Simulation summary

formula, space group, system, functional, remark, result
monoclinic TaPt2S2Se4, Cm, "V_Pt^0 center (next to 1 S and 5 Se), 27-atom cell", HSE06+D3(BJ), -, density of states within about 0.4 eV of the Fermi energy 0.191 states/eV per atom
tetragonal Ca2AgZn3Sn4 intermetallic, P-4m2, "Zn_Sn^0 center (site 1 of 3), 30-atom cell", PBEsol, doubtful: it relaxed to a cell whose proportions differ from the given one's by over 8%, density of states within about 0.4 eV of the Fermi energy 0.294 states/eV per atom
trigonal TiMn2S6 (titanium manganese sulfide), P-3m1, "V_S^0 center (site 2 of 3), 36-atom cell", rVV10, "doubtful: the moment doesn't fit the electron count, so bands are partly filled on this k-mesh", density of states within about 0.4 eV of the Fermi energy 0.453 states/eV per atom; electron spin polarization in an energy window around EF -31.34 %; cell spin magnetic moment 23.82 μ_B; largest atomic spin magnetic moment 2.881 μ_B
CoPtSe4 (cobalt platinum selenide), -, "Ga_Co center in a sheet, 1 in 6", HSEsol, -, density of states within about 0.4 eV of the Fermi energy 0.337 states/eV per atom
rhombohedral PtCu3Al intermetallic, R3m, "V_Cu^0 center (next to 3 Al and 9 Cu), 35-atom cell", HSE06, -, density of states within about 0.4 eV of the Fermi energy 0.323 states/eV per atom
Ta2RuCoSi2, R-3m, "neutral Si vacancy, 24-atom cell", HISS, -, density of states within about 0.4 eV of the Fermi energy 0.482 states/eV per atom
hexagonal MnNi6Zn intermetallic, P-6m2, "Mn_Ni^0 center (site 1 of 2), 24-atom cell", HSE06, -, density of states within about 0.4 eV of the Fermi energy 0.287 states/eV per atom; electron spin polarization in an energy window around EF -27.35 %; cell spin magnetic moment 26.45 μ_B; largest atomic spin magnetic moment 3.915 μ_B
tetragonal CaMg2Cu2 intermetallic, I4/mmm, -, HSE12s, -, density of states within about 0.4 eV of the Fermi energy 0.395 states/eV per atom